When Ca2Ni6SiC (R-3m, no. 166) is calculated with BLYP, the mean density of states in a window of roughly ±0.2 eV centred on EF is 0.483 states/eV per atom.
When ordered CaAuAs0.5Sb0.5 (P3m1, no. 156) is calculated with N12-SX, the mean density of states in a window of roughly ±0.2 eV centred on EF is 0.048 states/eV per atom.
When CrCu2Pd (Fm-3m, no. 225) is calculated with LDA (remark: not the ground state), the mean density of states in a window of roughly ±0.2 eV centred on EF is 1.162 states/eV per atom, the Fermi velocity averaged over the Fermi surface is 2.394 10⁵ m/s, the spin polarisation near the Fermi level is 49.12 % and the largest local spin magnetic moment μ_spin is 2.898 μB.
When Mg2Al (C2/c) is calculated with LDA (VWN), the mean density of states in a window of roughly ±0.2 eV centred on EF is 0.435 states/eV per atom.
When MnNi7 (Fm-3m, no. 225) (pressure: 8 GPa) is calculated with HSEsol, the mean density of states in a window of roughly ±0.2 eV centred on EF is 0.419 states/eV per atom, the spin polarisation near the Fermi level is -47.87 % and the largest local spin magnetic moment μ_spin is 3.796 μB.
When In5AsSb4 (R-3m) (at 4 GPa) is calculated with TM, the mean density of states in a window of roughly ±0.2 eV centred on EF is 0.587 states/eV per atom.
When InRhCo2C (P4/mmm, no. 123) is calculated with mBEEF (remark: doubtful: a missing or small moment may come from starting with too little spin, or none), the mean density of states in a window of roughly ±0.2 eV centred on EF is 0.498 states/eV per atom.
We ran PBEsol on Nb3Ni4 (I4/mmm, no. 139) ((110) in-plane biaxial strain of +1.5%) and found that its mean density of states in a window of roughly ±0.2 eV centred on EF is 0.711 states/eV per atom, its strain energy Es is 6.543 meV/atom and its mean in-plane stress (negative in compression) is 5.361 GPa.
We ran r2SCAN+D3(BJ) on MgCu4In (F-43m) and found that its mean density of states in a window of roughly ±0.2 eV centred on EF is 0.438 states/eV per atom.
We ran PBEsol on a freestanding sheet of NbMoS4 (biaxial strain ε∥ = +2%) and found that its mean density of states in a window of roughly ±0.2 eV centred on EF is 0.481 states/eV per atom, its strain energy Es is 11.03 meV/atom and its avg. in-plane σ2D (tension > 0) is 2.941 N/m.
When UNiP2 (P4/nmm, no. 129) is calculated with PBEsol, the mean density of states in a window of roughly ±0.2 eV centred on EF is 1.291 states/eV per atom, the spin polarisation near the Fermi level is 63.89 %, the arithmetic mean of the Voigt and Reuss shear moduli is 72.40 GPa, the Young's modulus (Voigt–Reuss–Hill average) is 188.3 GPa, the second-order elastic constant C11 is 262.9 GPa and the second-order elastic constant C12 is 103.4 GPa.
We ran r²SCAN on K2TaBr6 (Fm-3m) (-1.2% uniaxial strain along [110]) and found that its mean density of states in a window of roughly ±0.2 eV centred on EF is 0.956 states/eV per atom, its strain energy Es is 0.291 meV/atom and its applied uniaxial stress (σ > 0 for tension) is -0.273 GPa.
We ran AM05 on Ti3VC4 (Cmmm, no. 65) and found that its mean density of states in a window of roughly ±0.2 eV centred on EF is 0.328 states/eV per atom.
We ran PBEsol on CoPd (Pmma, no. 51) ((001) in-plane biaxial strain of +1.5%) and found that its mean density of states in a window of roughly ±0.2 eV centred on EF is 1.156 states/eV per atom, its Fermi velocity averaged over the Fermi surface is 2.585 10⁵ m/s, its spin polarisation near the Fermi level is -76.86 %, its largest local spin magnetic moment μ_spin is 1.914 μB, its magnetocrystalline anisotropy energy E_MCA (positive favors an easy axis) is 0.012 meV/atom and its MAE density (easy axis if positive) is 0.153 MJ/m³. In the lab, unstrained CoPd (phase not stated) shows an ordered moment of 2 μB (for Co, neutron diffraction).
We ran LDA+U on Cs2UI6 (Fm-3m, no. 225) (remark: doubtful) and found that its mean density of states in a window of roughly ±0.2 eV centred on EF is 0.911 states/eV per atom and its spin polarisation near the Fermi level is 100 %.
When Ni5In3 (Cmmm) (-0.8% biaxial strain in the (010) plane) is calculated with HSEsol (remark: doubtful: the k-mesh, or the interpolation on it, may be too coarse), the mean density of states in a window of roughly ±0.2 eV centred on EF is 0.414 states/eV per atom.